Simulation summary

crystal; symmetry; system; method; computed energy gap [eV]
CaFeC; -; (100) film, about 12 Å thick (on the ordered crystal's own axes); r²SCAN; 0.00
ZrAgZn2; Fm-3m; (110) surface, 4.5 Å film; PBEsol; 0.00
CsVS3; -; (100)-oriented film, about 10 Å thick, orientation given in the ordered crystal's axes, with selenium in place of the outermost sulfur; MS1; 0.40
In2Au2Sn; P-3m1, #164; (0001) surface, 12.8 Å thick layer; HSE06; 0.00
NaSrBi; -; (10-10) film, about 7 Å thick (on the ordered crystal's own axes), with Ba for the outermost Sr; GW (G0W0 from r2SCAN); 1.04
LaZrSi; P4/nmm; (100) surface, 6.4 Å film; HSE06; 0.00
Ca2Pt2Cd; -; (010)-oriented film, approx. thickness 9 Å, Pd instead of the outermost Pt; PBEsol; 0.00
SrAg2Te2; P-3m1, #164; -; HSE06; 1.72